Q: What does DFT-PBE give for LiInO (space group C2/m) (2 GPa)?
A: The density of states within about 0.4 eV of the Fermi energy is 0.134 states/eV per atom.

Task: estimate the DFT-r2SCAN result for WTi3Si8 (space group Amm2).
Answer: density of states within about 0.4 eV of the Fermi energy 0.378 states/eV per atom

Q: What does DFT-PBE give for Nb2P5 (space group Pnma) (-0.5% biaxial strain in the (001) plane)?
A: The density of states within about 0.4 eV of the Fermi energy is 0.361 states/eV per atom, the strain energy per atom is 0.810 meV atom⁻¹ and the average of the two in-plane principal stresses (tension taken as positive) is -1.558 GPa.

Q: What does DFT (LDA) give for Fe3C (space group Pnma) (+0.75% biaxial strain in the (100) plane)?
A: The density of states within about 0.4 eV of the Fermi energy is 0.827 states/eV per atom, the spin polarisation in the vicinity of the Fermi level is -15.78 % and the maximum site-projected spin moment is 1.962 Bohr magnetons.

Task: estimate the DFT-r2SCAN result for Co3W (space group Pmmm) (non-spin-polarized).
Answer: density of states within about 0.4 eV of the Fermi energy 1.259 states/eV per atom

Q: What does DFT-PBE give for MoW6N7 (space group P-6m2) (under biaxial strain of +3% in the (11-20) plane, other dimensions fixed)?
A: The density of states within about 0.4 eV of the Fermi energy is 0.559 states/eV per atom.

Q: What does DFT (LDA) give for RuTaN2 (space group P-6) (3 GPa)?
A: The density of states within about 0.4 eV of the Fermi energy is 0.652 states/eV per atom.

Task: estimate the DFT-PBEsol result for NbZr2Sr3O9 (space group P-3m1) (uniaxially strained by +2.25% along [11-20]).
Answer: density of states within about 0.4 eV of the Fermi energy 0.197 states/eV per atom

Task: estimate the DFT-PBE result for AuLiSb (space group P42/mmc).
Answer: density of states within about 0.4 eV of the Fermi energy 0.378 states/eV per atom

Q: What does AM05 give for Ba2Mn2Sb2O (space group P63/mmc) (+2% biaxial strain in the (0001) plane)?
A: The density of states within about 0.4 eV of the Fermi energy is 0.455 states/eV per atom, the spin polarisation in the vicinity of the Fermi level is -47.57 % and the maximum site-projected spin moment is 4.219 Bohr magnetons.

Q: What does DFT (LDA) give for VW3Se8 (space group P3m1)?
A: The density of states within about 0.4 eV of the Fermi energy is 0.235 states/eV per atom, the spin polarisation in the vicinity of the Fermi level is -6.94 % and the maximum site-projected spin moment is 0.335 Bohr magnetons.

Task: estimate the DFT-PBEsol result for Ni2Pt3Fe (space group P2/m).
Answer: density of states within about 0.4 eV of the Fermi energy 1.223 states/eV per atom, spin polarisation in the vicinity of the Fermi level -31.17 % and maximum site-projected spin moment 2.911 Bohr magnetons